Task: estimate the DFT-PBEsol result for Ag2TeO3 (C2/m).
Answer: effective mass of electrons 1.02 m_0